formula	space group	system	method	remark	result	experimental value
orthorhombic Pd6Ti2HfMg3	Cmmm, #65	-	MACE-MPA-0 (machine-learned potential)	-	formation enthalpy -0.67 eV atom⁻¹	-
orthorhombic AgSrBa2	Pnma, #62	(100) face, film thickness 8.5 Å	r²SCAN+SOC	-	electronic density of states near the Fermi level (within about 0.2 eV) 1.217 states/eV per atom	-
SrPb3Ti2O8	Amm2	-	DFT-r2SCAN	-	volume 14.0 Å³/atom	-
ZnSe	Pmmn	(001) surface, 8.0 Å film	DFT-PBEsol	-	work function 5.07 eV	ZnSe (F-43m): work function = 4.84 eV
hexagonal PdCo	P-6m2, #187	(11-20) face, film thickness 5.3 Å	DFT-PBEsol	-	surface energy 2.12 J/m2	-
Sr4BiP2	I-42d	La substituting for Sr, 1 in 16	DFT-PBEsol	-	electronic density of states near the Fermi level (within about 0.4 eV) 0.661 states/eV per atom	-
tetragonal MoW2Ge2Si4	I4mm, #107	-	DFT-PBEsol	-	formation enthalpy -0.35 eV atom⁻¹	-
monoclinic Pt5Pd3Mo4	C2, #5	-	DFT-PBEsol	-	formation enthalpy -0.31 eV atom⁻¹	-
tetragonal Ag3AuSc2	P4mm, #99	Cd(Ag) defect (next to 5 Ag and 5 Sc), substitution level 1/12	MACE-MPA-0 (machine-learned potential)	-	ΔE_sub 0.19 eV	-
tetragonal CuRu2Ti3	P4/mmm, #123	-	SevenNet-0 (machine-learned potential)	-	volume 14.7 Å³/atom	-
cubic Al2Pd	Fm-3m, #225	Ru(Al) defect, substitution level 1/32	DFT (LDA)	doubtful: it includes the strain energy of another functional's geometry	ΔE_sub 2.37 eV	-
monoclinic Tl5ScS4	C2/m, #12	two-dimensional crystal, 1 layer thick	rVV10	-	VBM depth below vacuum 4.29 eV	-
Ga6In2Se7S	-	Te(Se) defect (site 1 of 7) in a sheet, substitution level 1/14	DFT-PBEsol	-	conduction band minimum below the vacuum level 3.99 eV	-
HfZrCN	I-4m2	(100) surface, 9.2 Å film	r²SCAN+SOC	doubtful: it includes the strain energy of another functional's geometry	surface energy 1.61 J/m2	-
monoclinic Sc3As2Te	C2/m, #12	-	DFT-HSE06	-	electronic density of states near the Fermi level (within about 0.4 eV) 0.285 states/eV per atom	-
monoclinic SbAlTe3	P21/m, #11	(010) face, film thickness 4.0 Å	DFT (LDA)	-	conduction band minimum below the vacuum level 4.09 eV	-
GeS2	I-42d	Si substituting for Ge, 1 in 16	DFT-r2SCAN	-	a 5.672 Å; cell parameter along the c axis 8.992 Å; ⟨d⟩ from the doped site to its 4 NNs 2.137 Å; volume change per atom -0.497 %	-
Pb2SSe	P4/mmm	neutral S vacancy, 32-atom cell, from the pure elements	DFT (LDA)	-	formation energy 2.32 eV	-
La6AlTe2	P-62m	(10-10) surface, 14.9 Å film	r²SCAN+D3(BJ)-ATM	-	surface energy 0.77 J/m2	-
SmCuSb2	P4/nmm	(100) surface, 4.3 Å film	DFT-PBEsol	-	average nearest-neighbor distance ⟨d_NN⟩ 2.745 Å; slab thickness between the outermost nuclei 2.995 Å; closest atom–atom distance 2.574 Å	-
rhombohedral AlGaIn2O6	R-3, #148	-	MS0	-	volume 10.6 Å³/atom	-
tetragonal Ga2In4PdLa	P4/mmm, #123	Mg(In) defect, substitution level 1/16	DFT-HSE06	-	electronic density of states near the Fermi level (within about 0.4 eV) 0.242 states/eV per atom	-
Au3In4Sn2	P-3m1	neutral Sn vacancy, 36-atom cell, from the pure elements	DFT-PBEsol	-	formation energy 0.89 eV	-
orthorhombic perovskite yttrium scandate	-	-	TM	-	calculated band gap 4.68 eV	YScO3 (amorphous): band gap = 6.0 eV (film)
rhombohedral HfTeH2	R3m, #160	(11-20) face, film thickness 5.3 Å	MS0	-	surface energy 0.62 J/m2	-
rhombohedral OsFrF6	R-3, #148	(11-20) face, film thickness 4.0 Å	r²SCAN+D3(BJ)-ATM	-	net spin moment 0.38 μ_B/atom	-
CaIn2Bi2	P63/mmc	-	PET-OMAD-S (machine-learned potential)	-	volume 33.6 Å³/atom	-
monoclinic PdTi10Sb5	C2, #5	C(i) (q = 0) defect, 32-atom supercell	DFT-r2SCAN	-	electronic density of states near the Fermi level (within about 0.4 eV) 0.817 states/eV per atom	-
monoclinic Pt8La2P	Cm, #8	v(Pt) (q = 0) defect (site 1 of 5), 33-atom supercell	DFT-r2SCAN	-	maximum atomic displacement in the host lattice 0.105 Å	-
tetragonal Pd9Ti2Y	P4/mmm, #123	Ti(Pd) (q = 0) defect (site 2 of 4), 24-atom supercell	DFT-PBEsol	-	electronic density of states near the Fermi level (within about 0.4 eV) 0.521 states/eV per atom	-
BaCo2F6	P-31m	(11-20) surface, 8.0 Å film	DFT-HSE06	-	VBM depth below vacuum 7.01 eV	-
Mg2Pd3Sn2	R3m	-	PET-OMat-S (machine-learned potential)	without LO-TO splitting	highest Γ-point phonon frequency 250 cm^-1	-